Simulation summary

Formula  Case  Theory  Remark  Result
amorphous InGaZnO₄ with a low mass density of 5.53 g cm⁻³  In atom (neighbours O at 2.06, 2.08, 2.10, 2.21 and 2.40 Å; nearest metal Ga at 3.00 Å; 4.39 Å from the defect) at an O vacancy holding one H (charge 0; as H on metal; the missing O was bonded to 2 In and 1 Ga; nearest metals In at 1.9 Å, Ga at 2.0 Å, In at 2.2 Å, Zn at 3.9 Å and Zn at 3.9 Å)  r2SCAN  a learned potential made the glass; this form is never the stable one in HSE06  s-projected atomic spin population (PAW sphere) 0.003 electrons; p-orbital spin population in the atom's PAW sphere -0.001 electrons; l = 2 spin population in the atom's PAW augmentation sphere 0.001 electrons
amorphous In-Ga-Zn oxide (In:Ga:Zn = 1:3:2)  Ga atom (neighbours O at 1.82, 1.84 and 1.89 Å; nearest metal Ga at 2.88 Å; 1.65 Å from the defect) with the most spin in its sphere at an O vacancy (charge +1; the missing O was bonded to 1 In and 3 Ga; nearest metals Ga at 1.6 Å, Ga at 1.8 Å, Ga at 2.3 Å, In at 2.4 Å and Ga at 3.2 Å)  LAK on r²SCAN geometries  a learned potential made the glass; this form is never the stable one in HSE06  s-projected atomic spin population (PAW sphere) 0.035 electrons; p-orbital spin population in the atom's PAW sphere 0.064 electrons; l = 2 spin population in the atom's PAW augmentation sphere 0.019 electrons
amorphous multicomponent oxide with In, Ga and Zn cations in a mole ratio of 1:3:6  Zn atom (neighbours O at 1.85, 1.90 and 1.99 Å; nearest metal Zn at 2.95 Å; 2.43 Å from the defect) at an O vacancy (charge +1; the missing O was bonded to 1 In, 1 Ga and 1 Zn; nearest metals In at 2.1 Å, Ga at 2.2 Å, Zn at 2.4 Å, Zn at 3.2 Å and Ga at 3.2 Å)  r2SCAN  a learned potential made the glass; it may ionize in a larger cell; this form is never the stable one in HSE06  s-projected atomic spin population (PAW sphere) 0.003 electrons; p-orbital spin population in the atom's PAW sphere 0.005 electrons; l = 2 spin population in the atom's PAW augmentation sphere 0.007 electrons
Ga₂O₃ (amorphous)  Ga atom (neighbours O at 1.81, 1.84, 1.85 and 1.87 Å; nearest metal Ga at 2.76 Å; 4.87 Å from the defect) at an O vacancy (charge +1; the missing O was bonded to 2 Ga; nearest metals Ga at 1.9 Å, Ga at 2.9 Å, Ga at 3.1 Å, Ga at 3.4 Å and Ga at 3.5 Å)  LAK on r²SCAN geometries  a learned potential made the glass; this form is never the stable one in HSE06  s-projected atomic spin population (PAW sphere) 0.001 electrons; p-orbital spin population in the atom's PAW sphere 0.001 electrons; l = 2 spin population in the atom's PAW augmentation sphere 0.001 electrons
amorphous multicomponent oxide with In, Ga and Zn cations in a mole ratio of 2:1:2  H atom (neighbours In at 1.91 Å (which has 4 O), In at 1.93 Å (5 O); nearest O at 2.64 and 2.80 Å) at an O vacancy holding one H (charge 0; as H on metal; the missing O was bonded to 3 In and 1 Ga; nearest metals Ga at 1.8 Å, In at 2.4 Å, In at 2.5 Å, In at 2.6 Å and Ga at 3.4 Å)  HSE06 on r²SCAN geometries  a learned potential made the glass; it may ionize in a larger cell; this form is never the stable one in HSE06  s-projected atomic spin population (PAW sphere) 0.021 electrons
amorphous In-Ga-Zn oxide (In:Ga:Zn = 5:1:6)  In atom (neighbours O at 2.04, 2.05, 2.07 and 2.17 Å; nearest metal Zn at 2.92 Å; 2.27 Å from the defect) at an O vacancy (charge +1; the missing O was bonded to 1 In and 2 Zn; nearest metals Zn at 1.9 Å, Zn at 1.9 Å, In at 2.3 Å, Zn at 2.8 Å and Zn at 3.1 Å)  HSE06 on r²SCAN geometries  a learned potential made the glass; it may ionize in a larger cell; this form is never the stable one in HSE06  s-projected atomic spin population (PAW sphere) 0.008 electrons; p-orbital spin population in the atom's PAW sphere 0.008 electrons; l = 2 spin population in the atom's PAW augmentation sphere 0.005 electrons
amorphous In-Ga oxide (In:Ga = 1:5)  O atom (neighbours Ga at 1.88 Å (which has 4 O), Ga at 1.88 Å (3 O), Ga at 1.97 Å (5 O); 2.94 Å from the defect) at an O vacancy (charge +1; the missing O was bonded to 1 In and 2 Ga; nearest metals Ga at 1.8 Å, Ga at 2.0 Å, In at 2.1 Å, Ga at 3.6 Å and Ga at 3.6 Å)  HSE06 on r²SCAN geometries  a learned potential made the glass; this form is never the stable one in HSE06  s-projected atomic spin population (PAW sphere) 0.005 electrons; p-orbital spin population in the atom's PAW sphere 0.046 electrons
amorphous multicomponent oxide with In, Ga and Zn cations in a mole ratio of 2:3:1  In atom (neighbours O at 2.07, 2.08, 2.18, 2.27 and 2.29 Å; nearest metal In at 3.12 Å; 4.51 Å from the defect) at an O vacancy (charge +1; the missing O was bonded to 3 In; nearest metals In at 2.0 Å, In at 2.1 Å, In at 2.5 Å, Zn at 3.4 Å and Ga at 3.5 Å)  LAK on r²SCAN geometries  a learned potential made the glass; this form is never the stable one in HSE06  s-projected atomic spin population (PAW sphere) 0.005 electrons; p-orbital spin population in the atom's PAW sphere 0.000 electrons; l = 2 spin population in the atom's PAW augmentation sphere 0.001 electrons
amorphous In-Ga-Zn oxide (In:Ga:Zn = 2:1:3)  Zn atom (neighbours O at 1.91, 1.97, 1.97 and 2.07 Å; nearest metal Zn at 2.78 Å; 2.85 Å from the defect) at interstitial H (charge 0; as H on metal; nearest metals Zn at 1.7 Å, In at 2.0 Å, Zn at 2.8 Å, Zn at 2.9 Å and Zn at 3.0 Å)  LAK on r²SCAN geometries  a learned potential made the glass; the structure isn't a minimum in HSE06; this form is never the stable one in HSE06  s-projected atomic spin population (PAW sphere) -0.002 electrons; p-orbital spin population in the atom's PAW sphere -0.002 electrons; l = 2 spin population in the atom's PAW augmentation sphere 0.001 electrons
amorphous gallium zinc oxide with an atomic Ga:Zn ratio of 1:2  Ga atom (neighbours O at 1.80, 1.87, 1.88 and 1.88 Å; nearest metal Zn at 2.99 Å; 4.92 Å from the defect) at an O vacancy (charge +1; the missing O was bonded to 3 Ga; nearest metals Ga at 1.6 Å, Ga at 1.9 Å, Ga at 2.4 Å, Zn at 3.5 Å and Zn at 3.7 Å)  HSE06 on r²SCAN geometries  a learned potential made the glass; this form is never the stable one in HSE06  s-projected atomic spin population (PAW sphere) 0.002 electrons; p-orbital spin population in the atom's PAW sphere 0.004 electrons; l = 2 spin population in the atom's PAW augmentation sphere 0.001 electrons
amorphous Ga-Zn oxide (Ga:Zn = 2:1)  Zn atom (neighbours O at 1.91, 1.95, 2.05 and 2.07 Å; nearest metal Ga at 3.08 Å; 4.02 Å from the defect) at interstitial H (charge 0; as H on metal; nearest metals Zn at 1.7 Å, Zn at 2.8 Å, Ga at 3.2 Å, Ga at 3.3 Å and Ga at 3.4 Å)  r2SCAN  a learned potential made the glass; this form is never the stable one in HSE06  s-projected atomic spin population (PAW sphere) 0.000 electrons; p-orbital spin population in the atom's PAW sphere 0.001 electrons; l = 2 spin population in the atom's PAW augmentation sphere 0.008 electrons
amorphous multicomponent oxide with In, Ga and Zn cations in a mole ratio of 2:1:1  Zn atom (neighbours O at 1.97, 2.01, 2.03 and 2.18 Å; nearest metal Ga at 2.98 Å; 2.59 Å from the defect) at interstitial H (charge 0; as H on metal; nearest metals Ga at 1.9 Å, Zn at 2.6 Å, Ga at 2.7 Å, Ga at 2.8 Å and In at 2.9 Å)  r2SCAN  a learned potential made the glass; this form is never the stable one in HSE06  s-projected atomic spin population (PAW sphere) -0.002 electrons; p-orbital spin population in the atom's PAW sphere -0.003 electrons; l = 2 spin population in the atom's PAW augmentation sphere 0.001 electrons
amorphous multicomponent oxide with In, Ga and Zn cations in a mole ratio of 1:1:2  In atom (neighbours O at 2.03, 2.05, 2.14, 2.16 and 2.62 Å; nearest metal Zn at 3.12 Å; 4.28 Å from the defect) at an O vacancy (charge +1; the missing O was bonded to 2 Ga and 1 Zn; nearest metals Ga at 1.9 Å, Zn at 2.6 Å, Ga at 2.9 Å, Zn at 3.1 Å and Zn at 3.2 Å)  LAK on r²SCAN geometries  a learned potential made the glass; this form is never the stable one in HSE06  s-projected atomic spin population (PAW sphere) 0.002 electrons; p-orbital spin population in the atom's PAW sphere 0.001 electrons; l = 2 spin population in the atom's PAW augmentation sphere 0.000 electrons
amorphous In-Ga-Zn oxide (In:Ga:Zn = 1:2:1)  Ga atom (neighbours O at 1.82, 1.84, 1.85 and 1.90 Å; nearest metal Zn at 3.17 Å; 4.66 Å from the defect) at an O vacancy (charge +1; the missing O was bonded to 2 Ga and 1 Zn; nearest metals Zn at 1.8 Å, Ga at 1.8 Å, Ga at 2.9 Å, Ga at 3.2 Å and Ga at 3.2 Å)  HSE06 on r²SCAN geometries  a learned potential made the glass; this form is never the stable one in HSE06  s-projected atomic spin population (PAW sphere) 0.002 electrons; p-orbital spin population in the atom's PAW sphere 0.002 electrons; l = 2 spin population in the atom's PAW augmentation sphere 0.001 electrons
amorphous indium zinc oxide with an atomic In:Zn ratio of 1:2  H atom (neighbours Zn at 1.76 Å (which has 4 O), Zn at 1.78 Å (3 O); nearest O at 2.35 and 2.64 Å) with the most spin in its sphere at interstitial H (charge 0; as H on metal; nearest metals Zn at 1.8 Å, Zn at 1.8 Å, In at 3.0 Å, In at 3.1 Å and Zn at 3.2 Å)  LAK on r²SCAN geometries  a learned potential made the glass; the structure isn't a minimum in HSE06; this form is never the stable one in HSE06  s-projected atomic spin population (PAW sphere) 0.169 electrons
amorphous multicomponent oxide with In, Ga and Zn cations in a mole ratio of 3:2:1  In atom (neighbours O at 2.11, 2.12, 2.17, 2.17 and 2.21 Å; nearest metal Ga at 3.06 Å; 2.15 Å from the defect) at an O vacancy (charge +1; the missing O was bonded to 1 In and 2 Ga; nearest metals In at 2.1 Å, Ga at 2.2 Å, Ga at 2.4 Å, Ga at 3.2 Å and In at 3.8 Å)  LAK on r²SCAN geometries  a learned potential made the glass; this form is never the stable one in HSE06  s-projected atomic spin population (PAW sphere) 0.002 electrons; p-orbital spin population in the atom's PAW sphere 0.002 electrons; l = 2 spin population in the atom's PAW augmentation sphere 0.003 electrons
amorphous gallium zinc oxide with an atomic Ga:Zn ratio of 5:1  Ga atom (neighbours O at 1.81, 1.84, 1.86 and 1.87 Å; nearest metal Ga at 3.05 Å; 2.39 Å from the defect) at interstitial H (charge 0; as H on metal; nearest metals Ga at 2.0 Å, Ga at 2.4 Å, Ga at 2.9 Å, Ga at 3.0 Å and Ga at 3.0 Å)  r2SCAN  a learned potential made the glass; this form is never the stable one in HSE06  s-projected atomic spin population (PAW sphere) -0.002 electrons; p-orbital spin population in the atom's PAW sphere -0.004 electrons; l = 2 spin population in the atom's PAW augmentation sphere -0.001 electrons
amorphous In-Ga-Zn oxide (In:Ga:Zn = 3:1:2)  H atom (neighbours Zn at 1.72 Å (which has 4 O), Zn at 1.89 Å (5 O); nearest O at 2.04 and 2.38 Å) with the most spin in its sphere at interstitial H (charge 0; as H on metal; nearest metals Zn at 1.7 Å, Zn at 1.9 Å, Zn at 2.7 Å, In at 3.0 Å and Zn at 3.1 Å)  r2SCAN  a learned potential made the glass; the structure isn't a minimum in HSE06; this form is never the stable one in HSE06  s-projected atomic spin population (PAW sphere) 0.214 electrons
amorphous indium zinc oxide with an atomic In:Zn ratio of 1:5  Zn atom (neighbours O at 1.91, 2.00 and 2.03 Å; nearest metal Zn at 2.79 Å; 2.1 Å from the defect) at an O vacancy (charge +1; the missing O was bonded to 4 Zn; nearest metals Zn at 1.8 Å, Zn at 2.1 Å, Zn at 2.3 Å, Zn at 2.6 Å and Zn at 3.6 Å)  HSE06 on r²SCAN geometries  a learned potential made the glass; it may ionize in a larger cell; this form is never the stable one in HSE06  s-projected atomic spin population (PAW sphere) 0.008 electrons; p-orbital spin population in the atom's PAW sphere 0.014 electrons; l = 2 spin population in the atom's PAW augmentation sphere 0.016 electrons
amorphous Ga-Zn oxide (Ga:Zn = 1:5)  O atom (neighbours Zn at 1.87 Å (which has 4 O), Zn at 1.93 Å (4 O), Zn at 1.97 Å (4 O); 3.6 Å from the defect) at interstitial H (charge 0; as H on metal; nearest metals Zn at 1.7 Å, Zn at 1.7 Å, Ga at 2.9 Å, Zn at 3.0 Å and Zn at 3.1 Å)  HSE06 on r²SCAN geometries  a learned potential made the glass; the structure isn't a minimum in HSE06; this form is never the stable one in HSE06  s-projected atomic spin population (PAW sphere) 0.002 electrons; p-orbital spin population in the atom's PAW sphere 0.070 electrons
amorphous multicomponent oxide with In, Ga and Zn cations in a mole ratio of 1:4:1  Zn atom (neighbours O at 1.91, 1.98, 1.99 and 2.00 Å; nearest metal In at 2.99 Å; 2.2 Å from the defect) at an O vacancy (charge +1; the missing O was bonded to 2 Ga and 1 Zn; nearest metals Ga at 1.8 Å, Ga at 1.9 Å, Zn at 2.2 Å, Zn at 3.6 Å and Zn at 3.7 Å)  LAK on r²SCAN geometries  a learned potential made the glass; this form is never the stable one in HSE06  s-projected atomic spin population (PAW sphere) -0.002 electrons; p-orbital spin population in the atom's PAW sphere -0.001 electrons; l = 2 spin population in the atom's PAW augmentation sphere 0.010 electrons
amorphous gallium zinc oxide with an atomic Ga:Zn ratio of 1:1  O atom (neighbours Ga at 1.86 Å (which has 4 O), Ga at 1.88 Å (4 O), Zn at 2.12 Å (5 O); H at 2.27 Å; 2.27 Å from the defect) at interstitial H (charge 0; as H on metal; nearest metals Zn at 1.8 Å, Zn at 1.9 Å, Ga at 2.5 Å, Ga at 3.2 Å and Zn at 3.5 Å)  LAK on r²SCAN geometries  a learned potential made the glass; the structure isn't a minimum in HSE06; this form is never the stable one in HSE06  s-projected atomic spin population (PAW sphere) 0.003 electrons; p-orbital spin population in the atom's PAW sphere 0.086 electrons